DFT results

Q: What does r²SCAN give for MnTi3O6 (#146)?
A: The maximum magnetic moment on an individual atom is 3.97 μB, the μ_0M is 0.33 T, the magnitude of the spin polarization at the Fermi level is 100 % and the energy by which FM order is favored over the best competing order is 48 meV per magnetic atom.

Task: estimate the r2SCAN+U result for Zn4FeAlO7 (P2/m).
Answer: maximum magnetic moment on an individual atom 3.75 μB, μ_0M 0.00 T and energy by which FM order is favored over the best competing order -90 meV per magnetic atom